Computed values

rev-vdW-DF2 run on ordered Sn0.5Ge0.5O in Cmc2_1, external pressure of 1 GPa finished: hole effective mass (harmonic mean over directions) = 1.024 mₑ
PBE+D4 run on cubic double perovskite AlO6SbSr2, [110] axis strained uniaxially by +0.75% (remark: doubtful) finished: hole effective mass (harmonic mean over directions) = 0.967 mₑ